First-principles data

AlBeMn4B4 (space group Pmmm) by r²SCAN -> density 5.51 g cm⁻³, formation energy with respect to competing phases 41 meV atom⁻¹, atomization energy per atom 4.87 eV per atom, N(EF) 0.38 per eV per atom
Zn3CdPd2Rh2 (space group P4/mmm) by r²SCAN -> density 10.53 g cm⁻³, formation energy with respect to competing phases 15 meV atom⁻¹, atomization energy per atom 3.56 eV per atom, N(EF) 0.36 per eV per atom
Ga2CuAgSe4 (space group I-4) by r²SCAN -> density 5.58 g cm⁻³, formation energy with respect to competing phases 11 meV atom⁻¹, atomization energy per atom 3.36 eV per atom
Ir2Au3 (space group Pmmn) by r²SCAN -> density 19.86 g cm⁻³, formation energy with respect to competing phases 30 meV atom⁻¹, atomization energy per atom 4.87 eV per atom, N(EF) 0.52 per eV per atom
InNi3Co2 (space group Cm) by r²SCAN (remark: the magnetic order is undecided) -> net spin moment 0.87 μB/atom
Sc2Zn2O5 (space group P63/mmc) by r²SCAN -> V/N 12.2 Å3/atom
Yb3Zn3Bi4 (space group I-43d) by r²SCAN -> heat of formation -0.53 eV per atom
TaMoMn4Al2 (space group P4/mmm) by GGA-PBEsol -> calculated band-gap energy 0.00 eV